1. BaLi2SiTe4 (space group I-42m, tetragonal): r2SCAN meta-GGA net spin moment 0.00 μB/atom
2. cupromolybdite (Mo2Cu3O9): r2SCAN meta-GGA net spin moment 0.00 μB/atom